First-principles data

According to HSE06 hybrid DFT, orthorhombic CsRb2CdF5 [No. 71] (-2.25% isotropic strain within the (100) plane) has a longest distance from Rb to its first shell of neighbours of 2.943 Å and a strain normal to the (100) plane of 1.363 %.

At the HSE06 hybrid DFT level, RbLi2BrCl2 [Immm] (-1.6% uniaxial strain along [010]) shows a longest distance from Rb to its first shell of neighbours of 3.505 Å.

According to r2SCAN meta-GGA, monoclinic RbSc5Te8 [No. 12] (+1% [100] uniaxial strain) has a longest distance from Rb to its first shell of neighbours of 4.213 Å and a mean transverse strain of -0.243 %.

At the r2SCAN meta-GGA level, orthorhombic Rb2WClI2Br3 [No. 42] shows a longest distance from Rb to its first shell of neighbours of 3.891 Å.